{"compound": "gas-phase dissociation PMe2(tBu) → PMe(tBu) + CH3", "method": "PBE0-D3(BJ)//ωB97X-D3(BJ)", "remark": "not checked against measurements", "BDE at 0 K [eV]": 3.03}
{"compound": "gas-phase dissociation SbH(NEtMe)2 → SbH(NEtMe) + NEtMe", "method": "CCSD(T)//ωB97X-D3(BJ)", "remark": "not checked against measurements", "BDE at 0 K [eV]": 2.23}
{"compound": "the gas-phase dissociation V(iPr)Cl3 → V(iPr)Cl2 + Cl", "method": "CCSD(T)//ωB97X-D3(BJ)", "remark": "not checked against measurements; some of this molecule's thresholds have a large triples correction", "BDE at 0 K [eV]": 3.56}
{"compound": "gas-phase dissociation Y(NH2)(NMe2)2 → Y(NMe2)2 + NH2", "method": "ωB97M-V//ωB97X-D3(BJ)", "remark": "not checked against measurements", "BDE at 0 K [eV]": 4.22}